Task: estimate the ωB97M-V//ωB97X-D3(BJ) result for the gas-phase dissociation AsH2I⁺ → AsH2⁺ + I (remark: not checked against measurements; the ion may have a lower form).
Answer: dissociation energy D_0 1.94 eV

Task: estimate the ωB97M-V//ωB97X-D3(BJ) result for the gas-phase dissociation Fe(CO)4(OH2)⁻ (in loosely held pieces) → Fe(CO)4⁻ + H2O (remark: not checked against measurements; the double hybrid and the other functionals disagree).
Answer: dissociation energy D_0 0.29 eV

Q: What does ωB97M-V//ωB97X-D3(BJ) give for the gas-phase dissociation PhNHMe⁺ → C6H6N⁺ (SMILES [NH]c1ccccc1) + CH3 (parent molecule: N-methylaniline) (remark: not checked against measurements)?
A: The dissociation energy D_0 is 3.76 eV.

Task: estimate the ωB97M-V//ωB97X-D3(BJ) result for the gas-phase dissociation Al(OMe)2⁺ → Al(OMe) + OCH3⁺ (rearranged) (remark: not checked against measurements).
Answer: dissociation energy D_0 2.94 eV

Q: What does ωB97M-V//ωB97X-D3(BJ) give for SiH₂(OH)⁻(g) → SiH₂⁻(g) + OH(g) (remark: not checked against measurements)?
A: The dissociation energy D_0 is 4.39 eV.

Q: What does ωB97M-V//ωB97X-D3(BJ) give for the gas-phase dissociation MnO(OH)2⁻ → MnO(OH) + OH⁻ (remark: not checked against measurements; spin-contaminated)?
A: The dissociation energy D_0 is 3.78 eV.

Q: What does ωB97M-V//ωB97X-D3(BJ) give for the gas-phase dissociation Se(OEt)⁺ → Se⁺ + OEt (remark: not checked against measurements; a structure keeps a stray imaginary mode)?
A: The dissociation energy D_0 is 3.49 eV.

Q: What does ωB97M-V//ωB97X-D3(BJ) give for RuFCl₂⁻ formation by gas-phase elimination of atomic Cl from RuFCl₃⁻ (remark: not checked against measurements)?
A: The dissociation energy D_0 is 3.10 eV.